DFT results

Within DFT-PBE, alpha-CdSO4 in Pmn21 is found to have a calculated band-gap energy of 3.40 eV.
An Al substitutional on vanadium in titanium vanadium sulfide (TiVS4) in P-3m1, No. 164 ((0001)-oriented, in-plane biaxial strain of -2.4%, 1 of 4 sites doped) was studied in PBE+D3(BJ), where its near-Fermi-level density of states (DOS, window half-width ≈ 0.4 eV) equals 0.395 states/eV per atom, its electron spin polarization in an energy window around EF equals 10.02 % and its maximum spin magnetic moment on a single atom equals 0.176 μ_B.
Within DFT (LDA), aluminum germanide (Al3Ge) in P63/mmc, No. 194 is found to have a calculated band-gap energy of 0.00 eV.
GeO12Si4Sn in C2, No. 5 was studied in rigid-ion Morse (force field), where its GH equals 79.88 GPa, its E_VRH equals 200.8 GPa, its maximum phonon frequency at Γ (simulation cell) equals 1043 1/cm, its mixing energy relative to SnSi2O6 and GeSi2O6 in the C2/c structure equals 6.574 meV/atom, its VRH Poisson's ratio equals 0.257 and its speed of sound (longitudinal, polycrystalline) equals 7.873 km/s.